First-principles data

amorphous HfO2 with 6.7 OH per nm², reaction [C2H3O2]* + Hf(MeCp)2Me2 → Me* + [C2H3O2]Hf(MeCp)2Me* (Hf(MeCp)2Me2 = dimethylbis(methylcyclopentadienyl)hafnium) at a full inhibitor layer of acetic acid (bound by AcOH + OH* → C2H3O2* + H2O; 6.7 per nm²), 1.19 nm² cell, gas at 10 Pa
functional: transition-state theory on optB88-vdW//r²SCAN+rVV10
remark: not checked against measurements; from a constrained structure, not a true saddle; one patch of a glass that a learned potential made; with estimated vibrations
Arrhenius activation energy at 250 °C, relative to the adsorbed state: 2.08 eV
lg(k/s⁻¹) for the reaction starting from the adsorbed state, 250 °C: -8.7
base-10 logarithm of the per-site forward rate in s⁻¹ at 250 °C, assuming no reverse reaction: -13.6

InGaZnO4 (space group P2/m), interstitial N, with its cations ordered, net spin 1 μB at charge +2 and 2 μB at charge +1, in a metastable form at charge +2
functional: HISS
remark: one charge is never the lowest (negative U); such values missed their lab check
Franck–Condon relaxation energy in charge state +2 after a vertical transition from charge state +1: 1.68 eV
Huang–Rhys factor in charge state +2, starting from the geometry of charge state +1: 55
effective phonon energy at charge +2, +2/+1 configuration coordinate: 28 meV
Franck–Condon relaxation energy in charge state +1 after a vertical transition from charge state +2: 2.03 eV
Huang–Rhys factor in charge state +1, starting from the geometry of charge state +2: 53
effective phonon energy at charge +1, +2/+1 configuration coordinate: 36 meV

Ta(NMe2)5 adsorbed on Ir(111), with a quarter layer of O in fcc hollows (2×2), coverage 0.98 per nm², intact
functional: r²SCAN+rVV10
remark: not checked against measurements; at best metastable, as a reacted form is lower in r2SCAN+rVV10
electronic adsorption energy ΔE_ads, exothermic negative: -2.19 eV

diamond-cubic Ge (space group Fd-3m), substitutional Ru (RuGe)
functional: hybrid DFT (HSE06)
remark: an unsure finite-size correction; unreliable, as a larger cell changes the relaxation energy greatly; this method missed its lab check on levels
⟨ħω⟩ (h⁺ capture, initial q = -1): 22 meV